Simulation summary

At the PBEsol level, InGaAlPTe3 in Cm shows a compression modulus of 40 GPa. At the MEAM (force field) level, rhombohedral Cu₂Pt₃ in R3̄m shows a compression modulus of 210 GPa. According to PBEsol, monoclinic LiPt₅ in C2/m has a compression modulus of 228 GPa. According to PBEsol, tetragonal CuMoHf₂ in P4/mmm has a compression modulus of 148 GPa.